DFT results

## BaNb7O9 [P4/mmm], C substituting for O (site 3 of 4), 11.1% C
MS2 results
electronic density of states near the Fermi level (within about 0.4 eV): 0.301 states/eV per atom

## SrHfP2 [R3m, #160], (11-20) surface plane, t_film = 5.7 Å
r2SCAN+SOC results
remark: doubtful: it includes the strain energy of another functional's geometry
γ_surf: 1.18 J m-2